{"formula": "CrLi2NaO4", "sg": "I-42m", "case": "substitutional Sr on the Na site, 1 in 4", "xc": "TASK", "net spin moment of the cell [μB]": 5, "largest spin moment on one atom [μB]": 1.351}